Computed values

Ba2SbBr (space group R-3m) / PBEsol+D3(BJ) / Hill-averaged shear modulus G_H: 15.15 GPa / Young's modulus (Voigt–Reuss–Hill average): 38.66 GPa / c11: 63.38 GPa / c12: 20.40 GPa / c13: 26.93 GPa
Sc2In2AlN5 (space group R3m) / PET-OMAD-S (machine-learned potential) / Hill-averaged shear modulus G_H: 120.8 GPa / Young's modulus (Voigt–Reuss–Hill average): 299.4 GPa / c11: 370.2 GPa / c12: 120.2 GPa / c13: 88.27 GPa / c33: 391.8 GPa
ZnAs2F12 (space group P-1) / PET-MAD-S 1.6+D3(BJ) (machine-learned potential) / Hill-averaged shear modulus G_H: 13.41 GPa / Young's modulus (Voigt–Reuss–Hill average): 33.86 GPa / Poisson's ratio (Voigt–Reuss–Hill average): 0.262
AuAgC4N4 (space group P2/c) / PET-OMAD-S (machine-learned potential) (remark: doubtful: it relaxed to a cell whose proportions differ from the given one's by over 8%) / Hill-averaged shear modulus G_H: 7.07 GPa / Young's modulus (Voigt–Reuss–Hill average): 18.96 GPa / Poisson's ratio (Voigt–Reuss–Hill average): 0.340 / v_L (polycrystal): 2.879 km s⁻¹ / v_t (polycrystal): 1.416 km s⁻¹ / Debye temperature Θ_D from the average sound velocity: 176.6 K
NiGaPb2O6 (space group R3) / CHGNet 0.3.0 (machine-learned potential) / Hill-averaged shear modulus G_H: 31.41 GPa / Young's modulus (Voigt–Reuss–Hill average): 84.20 GPa / c11: 158.6 GPa / c12: 97.64 GPa / c13: 56.10 GPa / c33: 98.65 GPa
Ir3Au (space group P4/mmm) / PET-OMat-S (machine-learned potential) / Hill-averaged shear modulus G_H: 104.5 GPa / Young's modulus (Voigt–Reuss–Hill average): 275.5 GPa / energy per atom referenced to the I4/mmm structure: -135.6 meV/atom / Poisson's ratio (Voigt–Reuss–Hill average): 0.319 / v_L (polycrystal): 4.329 km s⁻¹ / v_t (polycrystal): 2.233 km s⁻¹
CoIr2In3 (space group P-3m1) / GGA-PBEsol / Hill-averaged shear modulus G_H: 29.79 GPa / Young's modulus (Voigt–Reuss–Hill average): 84.62 GPa / c11: 266.0 GPa / c12: 146.4 GPa / c13: 117.5 GPa / c33: 301.5 GPa
Ti5W4Al (space group P4/mmm) / EAM (force field) / Hill-averaged shear modulus G_H: 74.46 GPa / Young's modulus (Voigt–Reuss–Hill average): 196.1 GPa / c11: 268.2 GPa / c12: 149.6 GPa / c13: 146.0 GPa / c33: 204.4 GPa
zinc-blende SiGe (space group F-43m) / GFN1-xTB (tight binding) / Hill-averaged shear modulus G_H: 39.34 GPa / Young's modulus (Voigt–Reuss–Hill average): 100.7 GPa / c11: 114.7 GPa / c12: 57.27 GPa / c44: 48.58 GPa / Poisson's ratio (Voigt–Reuss–Hill average): 0.280
UPt5Al2 (space group I4/mmm) / MACE-MPA-0 (machine-learned potential) / Hill-averaged shear modulus G_H: 40.30 GPa / Young's modulus (Voigt–Reuss–Hill average): 113.0 GPa / c11: 257.0 GPa / c12: 152.6 GPa / c13: 170.7 GPa / c33: 237.2 GPa
Ta2MnOs (space group P4/mmm) / PET-OMat-S (machine-learned potential) / Hill-averaged shear modulus G_H: 85.48 GPa / Young's modulus (Voigt–Reuss–Hill average): 230.5 GPa / c11: 357.8 GPa / c12: 186.0 GPa / c13: 208.8 GPa / c33: 354.6 GPa
In8P7Sb (space group P-4m2) / GFN1-xTB (tight binding) / Hill-averaged shear modulus G_H: 21.31 GPa / Young's modulus (Voigt–Reuss–Hill average): 57.62 GPa / c11: 96.75 GPa / c12: 42.58 GPa / c13: 55.19 GPa / c33: 85.39 GPa